| Compound | Space group | Case | Theory | Remark | Result |
|---|---|---|---|---|---|
| diffusion of the interstitial C along the coincidence interface of tetragonal MoSi2(110) with β-Si3N4(0001) | - | matched at 3:1 surface cells, rotated by 29.9°, Si3N4 strained by 3.1% and 2.8% | DFT (PBEsol) | the same calculation in r2SCAN missed its lab check; an idealized interface | energy barrier to migration along [-111] 2.80 eV; E_a for in-plane migration perpendicular to [-111] 2.76 eV; minimum migration barrier over directions, relative to the bulk value 2.36 eV; migration barrier in the easiest direction minus the bulk's, plus the segregation energy -1.99 eV |
| W₂C | P-31m | vacancy-mediated Cr diffusion, on W's site, paired with a vacancy of W | r2SCAN meta-GGA | not checked against measurements; activation energies built on it missed their lab check | activation energy for migration in the [001] direction 2.69 eV; upper bound on the migration barrier for three-dimensional diffusion 2.76 eV; highest transition-state energy among the impurity hops, referenced to the ground-state impurity–vacancy complex 1.75 eV |